Calculated properties

PBEsol on r2SCAN geometries predicts that an O vacancy (3.8 Å into the amorphous SiO2 from the electrode's outer plane; nearest its centre are Si at 1.2 Å, Si at 1.4 Å and O at 2.1 Å) in a stack of amorphous SiO2 film with Ru(0001) top and bottom electrodes and 1.1 × 10¹⁴ cm⁻² of extra oxygen (remark: atoms' shifts narrowly missed their lab check; one small model of the interface) has a defect-induced ΔE_B(O 1s) (initial state, one atom 3.9 Å from the defect center, higher of 2 distinct values there) of -0.02 eV, a defect-induced Si 2p BE shift in the initial-state approximation (one atom, 4.0 Å from the defect center) of 0.10 eV, a defect-induced Si 2p BE shift in the initial-state approximation (one atom, 4.1 Å from the defect center) of -0.02 eV and a defect-induced Si 2p BE shift in the initial-state approximation (one atom, 4.2 Å from the defect center) of -0.02 eV. HSE06//r2SCAN+rVV10 gives fluorinated anatase TiO2(101) slab with 5.2 terminal F nm⁻² and 5.2 bridging F nm⁻², in which 2.6 O nm⁻² have been exchanged, each for 2 F (surface unit cell of 1.16 nm²) (remark: a rebuilt layer, which a real surface needn't reach) a valence-band maximum (VBM) of the upper half-slab on the absolute vacuum scale of -10.43 eV and a conduction band minimum of the slab's upper half relative to vacuum of -6.46 eV. r2SCAN+rVV10 predicts that an N atom (in C4H13N2Si; bonded to 2 C and Si, and to Hf of the surface) of reacted SiH(NMe2)3 (split into C4H13N2Si (on Hf and O) and C2H6N (on Hf)) on clean m-HfO2(001) (0.95 nm⁻² coverage) (remark: the surface is metastable, as it has a lower form; other products may be lower) has a length of the N–C bond of 1.49 Å, a length of the N–Si bond of 1.82 Å, a r(N_ads–Hf_surf) of 2.39 Å and a Δz above the uppermost heavy atom of the adsorbate-free surface of 1.5 Å. CCSD(T)//ωB97X-D3(BJ) predicts that gas-phase ZrCl3⁺ production via e⁻ + Zr(GeH3)Cl3 → ZrCl3⁺ + GeH3 + 2e⁻ (remark: not checked against measurements) has a thermochemical reaction threshold ΔE(0 K) of 10.25 eV. TASK on r2SCAN+rVV10 geometries gives a short-circuited Pt(111)/wurtzite AlN(0001)/Pt(111) capacitor (8 cation planes thick, fcc Pt strained to fit the film, abrupt single-domain model, with 1 N removed and 1 O added for each outermost cation at its top interface) (remark: not checked against measurements; an electrode reconstructed) a difference in average electron barrier height of the two interfaces (polarization up minus down) of -1.22 eV. HSE06 predicts that the As-vacancy pair (As_Ga–V_Ga) in ZB GaAs (charge -2, spin 1/2, about Cs symmetry, nucleus: As with 3 Ga at 2.43 to 2.44 Å, 7.84 Å from the atom with the most spin) (remark: rough, as it's sensitive to the k-mesh) has a ⁷⁵As NQCC of -37.9 MHz and a η of 0.09. r2SCAN predicts that Br trapped at a vacancy of Rh in RhAl (Pm-3m) (Br next to 8 Al and 6 Rh) has a nearest Br–Al separation of 2.67 Å, a nearest Br–Rh separation of 3.05 Å and a Br offset from the closest perfect-lattice Rh position (a vacancy) of 0.00 Å. r2SCAN+rVV10 gives the band of the Si-H stretch of SiH bonded to B, two Si and Sn (one mode per cell) at the reacting site after the step BH3(g) → BH2* + H* (at the two atoms of one dimer (bare Si and bare Sn)) on Si(001)-2×1 surface without adsorbates (2.4 nm² supercell) (remark: not checked against measurements; the product may have lower forms) an infrared band strength per cell for out-of-plane polarisation of 4.2 km/mol. HISS predicts that C on O's site near the interface of amorphous HfO2 on amorphous InGaZn4O7 (0.2 Å into the amorphous HfO2 from interface 1) (remark: one site in one model; includes a wider rearrangement of the stack; an unsure charge correction; its depth differs with its charge; the same calculation in HSE06 missed its lab check) has a trap energy E_T − E_V for the +6/+4 transition, with respect to the a-InGaZn4O7 valence band of 2.76 eV. rev-vdW-DF2 predicts that SiH3Cl adsorbed on Si-terminated CoSi2(111) precovered with 5.4 Co per nm² (1.12 nm² surface supercell) (remark: an adsorbed state may be short-lived; it may split as it lands) has a shortest interfacial Si–Co bond, adsorbate Si to surface Co of 2.29 Å, a shortest adsorbate-surface Si-Si bond length of 2.65 Å, a shortest interfacial H–Co bond, adsorbate H to surface Co of 1.53 Å, a shortest interfacial Cl–Co bond, adsorbate Cl to surface Co of 2.31 Å, a longest Si–H bond in the adsorbed species of 1.90 Å and an internal Si-Cl bond length of the adsorbate of 2.22 Å. B3LYP-D4/C-PCM gives the second intermediate of Si–Si bond scission in Si(SiH3)(OH)2–SiH3 (Si cluster model) by aqueous OH⁻ (1 further explicit water, etchant at 1 mol/L, associative path; at this point: with the bond broken and a new group on the center) a Si(central)–Si(leaving) bond length of 4.081 Å. r2SCAN+rVV10 predicts that a free-standing (111) slab of polar orthorhombic (Pca21) HfO2 with 6 cation layers (c-polarized, +P face with 1 extra OH⁻ and −P face with 1 extra H⁺, doped 2 Gd for Hf with 1 O vacancy per 45 Å² cell, dopants at the +P surface) (remark: not checked against measurements; includes a lasting rearrangement of the host) has an average effective coordination number (ECN) of gadolinium atoms of 6.1, a mean distance from Gd to its bonded neighbours of 2.317 Å, an average Bader charge on the gadolinium atoms of 2.13 e, a closest Gd···Gd contact distance of 3.50 Å, a separation of the closest Gd–V_O pair of 3.40 Å and a mean change in the vectors of bonds distant from the dopant sites of 0.00 Å.